Simulation summary

Q: What does r²SCAN+U, Reuss's bound at 300 K give for Cu3 Ge2 Nb2 O12 (No. 201)?
A: The B$_{Reuss}$ at 300 K at the r2SCAN+U level is 228.7 GPa.

Q: What does r²SCAN+U, Reuss's bound at 300 K give for Al1 O4 W1 (No. 14)?
A: The B$_{Reuss}$ at 300 K at the r2SCAN+U level is 257.5 GPa.